Simulation summary

inverse trirutile Cr₂WO₆ (space group P4₂/mnm), temperature: 900
functional: r2SCAN+U
remark: without scattering by spins
largest eigenvalue of κ_lat (r2SCAN+U, phonon BTE, T = 900 K): 7.90 W/m·K
κ_l,avg (900 K, isotopically pure, BTE, r²SCAN+U): 7.51 W/m·K
κ_L along a at 900 K (BTE, r2SCAN+U): 7.26 W/m·K
b-axis lattice thermal conductivity κ_l at T = 900 K from Boltzmann transport theory at the r²SCAN+U level: 7.26 W/m·K
c-axis lattice thermal conductivity at 900 K from the Boltzmann transport equation with r2SCAN+U: 7.90 W/m·K